Calculated properties

ZnInGaO4 (zinc indium gallium oxide) [#160], La substitutional on In (La(In)), ordered model, neutral
functional: r²SCAN
La displacement from the ideal lattice site: 0.01 Å